DFT results

amorphous phase of In-Ga-Zn-O with 1:1:2 cation stoichiometry, O atom (bonded to 1 In, 1 Ga and 2 Zn at 1.87 to 2.60 Å), defect-free, quenched sample 2
functional: r2SCAN with semicore states
remark: such values missed their lab check; a learned potential made the glass
¹⁷O quadrupolar coupling constant C_Q: 2.49 MHz

low-density amorphous structure of InGaZnO4 at 5.24 grams per cubic centimetre, O atom (bonded to 1 In, 1 Ga and 1 Zn; 3.58 Å from the defect) at interstitial H (charge -1; as a hydroxyl; nearest metals Ga at 2.4 Å, Zn at 2.8 Å, In at 2.9 Å, Ga at 3.0 Å and Ga at 3.2 Å)
functional: HSE06 on r2SCAN geometries
remark: such values missed their lab check; a learned potential made the glass; it may ionize in a larger cell; metals trap two of the electrons, and in HSE06 such forms are almost never as stable as charge +1; includes a lasting rearrangement of the glass
¹⁷O quadrupolar coupling constant C_Q: 5.06 MHz

amorphous phase of In-Ga-Zn-O with 2:1:1 cation stoichiometry, O atom (bonded to 2 In and 1 Zn; 3.52 Å from the defect) at an O vacancy (charge 0; the missing O was bonded to 3 In and 1 Zn; nearest metals In at 1.8 Å, In at 2.0 Å, Zn at 2.1 Å, In at 2.6 Å and Ga at 3.3 Å)
functional: HSE06 on r2SCAN geometries
remark: such values missed their lab check; a learned potential made the glass
¹⁷O quadrupolar coupling constant C_Q: 4.84 MHz

amorphous indium-gallium oxide (1:1 In:Ga), O atom (bonded to 2 In and 1 Ga; 2.93 Å from the defect) at interstitial H (charge -1; as a hydroxyl; nearest metals Ga at 2.3 Å, In at 2.5 Å, In at 2.7 Å, In at 2.7 Å and In at 2.9 Å)
functional: HSE06 on r2SCAN geometries
remark: such values missed their lab check; a learned potential made the glass; metals trap two of the electrons, and in HSE06 such forms are almost never as stable as charge +1
¹⁷O quadrupolar coupling constant C_Q: 5.98 MHz